[RPBE on r²SCAN geometries] TiSi₂ (space group Cmcm, no. 63), W impurity, chemical potentials bounded by the elemental phases or spontaneous vacancy formation, competing compounds not considered (remark: the same calculation in r2SCAN missed its lab check; this route is in doubt): equilibrium activation energy for diffusion by the Ti vacancy mechanism, relative to its most stable site (Ti-rich limit) = 7.79 eV, equilibrium activation energy Q for diffusion via Ti vacancies in the Si-rich limit, measured from its lowest-energy site = 5.84 eV
[RPBE on r²SCAN geometries] TiB₂ (space group P6/mmm, no. 191), Au impurity, chemical potentials bounded by the elemental phases or spontaneous vacancy formation, competing compounds not considered (remark: the same calculation in r2SCAN missed its lab check; may not be converged with the cell's size; this route is in doubt): equilibrium activation energy for diffusion by the Ti vacancy mechanism, relative to its most stable site (Ti-rich limit) = 11.56 eV, equilibrium activation energy Q for diffusion via Ti vacancies in the B-rich limit, measured from its lowest-energy site = 6.32 eV